Simulation summary

## GaAlCdS₄ (I4̄, #82)
DFT (PBE) results
remark: doubtful: it includes the strain energy of another functional's geometry
formation energy referenced to the I4̄ phases of CdGa₂S₄ and CdAl₂S₄: 0.833 meV per atom